Calculated properties

Crystal; Method; Remark; log10 of the pseudo-first-order rate coefficient (s⁻¹) at 200 °C under 100 Pa of the co-reactant; log10 of the pseudo-first-order rate coefficient (s⁻¹) at 300 °C under 100 Pa of the co-reactant; log10 of the pseudo-first-order rate coefficient (s⁻¹) at 400 °C under 100 Pa of the co-reactant
gas-phase reaction MoOF4 + NH3 → MoOF3(NH2) + HF; transition-state theory on r²SCAN-D4//PBE0-D3(BJ); "not checked against measurements; the barrier from the reactants' complex may be much higher"; -5.9; -4.4; -3.3
gas-phase reaction RuCpEt(CO)2 + HF → RuEtF(CO)2 + CpH; transition-state theory on r²SCAN-D4//PBE0-D3(BJ); "not checked against measurements; the saddle lies below the separated products; the barrier from the reactants' complex may be much higher"; -4.9; -3.6; -2.7
gas-phase reaction Te(NEtMe)2 + H2O → Te(NEtMe)(OH) + HNEtMe; transition-state theory on r²SCAN-D4//PBE0-D3(BJ); "not checked against measurements; the barrier from the reactants' complex may be much higher"; 0.3; 0.7; 0.9
gas-phase reaction Mn(MeCp)(CO)3 + H2O → Mn(OH)(CO)3 + MeCpH; transition-state theory on PBE0-D3(BJ); "not checked against measurements; the saddle lies below the separated products; the barrier from the reactants' complex may be much higher"; -18.0; -14.4; -11.8